Simulation summary

second transition state in the aqueous cleavage of the Ge-Ge bond of Ge(GeH3)(OH)F-GeH3 (a cluster model of germanium) by F⁻, 3 further explicit waters, etchant at 1 mol/L, associative path; at this point: Ge-O forms and Ge-Ge breaks; ωB97M-V/SMD//B3LYP-D4; intrinsic atomic orbital charge on the central Ge: 1.42 e; intrinsic atomic orbital charge on the leaving Ge: -0.45 e; Ge-O Wiberg bond order (forming bond): 0.06
Int2 of Ge-Si bond oxidation by H$_2$O$_2$(aq) in Ge(SiH$_3$)(OH)F-SiH$_3$, a cluster model of SiGe, 3 further explicit waters, etchant at 1 mol/L, multistep oxidation; at this point: with the bond broken and nothing in its place; ωB97M-V/SMD//B3LYP-D4; intrinsic atomic orbital charge on the central Ge: 0.49 e; intrinsic atomic orbital charge on the leaving Si: 1.01 e
the intermediate in the aqueous cleavage of the Ge-Ge bond of GeH3-GeH3 (a cluster model of germanium) by water (helped by NH3), 3 further explicit waters, etchant at 1 mol/L, direct path with no adduct; at this point: with the bond broken and a new group on the center; ωB97M-V/SMD//B3LYP-D4; intrinsic atomic orbital charge on the central Ge: 0.81 e; intrinsic atomic orbital charge on the leaving Ge: -0.39 e; Ge-O Wiberg bond order (new bond): 0.71
intermediate of Ge-Si bond cleavage by water with H$_3$PO$_4$ as assisting agent in the SiGe cluster model GeH(OH)$_2$-SiH$_3$, aqueous phase, 3 further explicit waters, etchant at 1 mol/L, direct path with no adduct; at this point: with the bond broken and a new group on the center; ωB97M-V/SMD//B3LYP-D4; intrinsic atomic orbital charge on the central Ge: 1.52 e; intrinsic atomic orbital charge on the leaving Si: -0.25 e